First-principles data

Compound; Symmetry; Method; ΔEf [eV/atom]
tetragonal Ac1 Al2; P4/nmm, tetragonal; r²SCAN; -0.38